indium zinc oxide (amorphous, 5 In per 1 Zn), O atom (bonded to 4 In; 2.67 Å from the defect) at an O vacancy (charge 0; the missing O was bonded to 3 In; nearest metals In at 2.3 Å, In at 2.3 Å, In at 2.4 Å, In at 2.8 Å and In at 3.2 Å) by HSE06 on r2SCAN geometries (remark: such values missed their lab check; a learned potential made the glass) => ¹⁷O quadrupolar coupling constant C_Q 3.74 MHz
In-Ga-Zn oxide (amorphous, 3:2:1 metal atomic ratio), O atom (bonded to 3 In at 2.01 to 2.11 Å), pristine, quenched model 4 by r2SCAN with semicore states (remark: such values missed their lab check; a learned potential made the glass) => ¹⁷O quadrupolar coupling constant C_Q 4.45 MHz
indium gallium oxide (amorphous, 2 In per 1 Ga), O atom (bonded to 3 In and 1 Ga at 1.89 to 2.46 Å), pristine, quenched model 5 by r2SCAN with semicore states (remark: such values missed their lab check; a learned potential made the glass) => ¹⁷O quadrupolar coupling constant C_Q 1.41 MHz
indium gallium oxide (amorphous, 1 In per 5 Ga), O atom (bonded to 3 Ga at 1.83 to 2.17 Å), pristine, quenched model 4 by LAK on r2SCAN geometries (remark: such values missed their lab check; a learned potential made the glass) => ¹⁷O quadrupolar coupling constant C_Q 4.41 MHz
amorphous In-Ga-Zn oxide (In:Ga:Zn = 2:1:3), O atom (bonded to 1 In and 3 Zn; 2.61 Å from the defect) at an O vacancy holding one H (charge -1; as H on metal; the missing O was bonded to 3 In and 1 Zn; nearest metals In at 2.0 Å, In at 2.1 Å, Zn at 2.4 Å, Zn at 3.2 Å and Zn at 3.2 Å) by LAK on r2SCAN geometries (remark: such values missed their lab check; a learned potential made the glass; it may ionize in a larger cell; metals trap two of the electrons, and in HSE06 such forms are almost never as stable as charge +1; includes a lasting rearrangement of the glass) => ¹⁷O quadrupolar coupling constant C_Q 2.43 MHz
amorphous Ga-Zn oxide (Ga:Zn = 1:1), O atom (of a hydroxyl; neighbours Zn at 2.01 Å (which has 3 O), Ga at 2.03 Å (4 O), Zn at 2.07 Å (4 O); H at 1.015 Å; 1.01 Å from the defect) at interstitial H (charge -1; as a hydroxyl; nearest metals Zn at 2.4 Å, Zn at 2.5 Å, Ga at 2.6 Å, Zn at 2.7 Å and Ga at 2.9 Å) by r2SCAN meta-GGA (remark: such values missed their lab check; a learned potential made the glass; metals trap two of the electrons) => ¹⁷O quadrupolar coupling constant C_Q -3.71 MHz, asymmetry η_Q of the quadrupole coupling tensor 0.34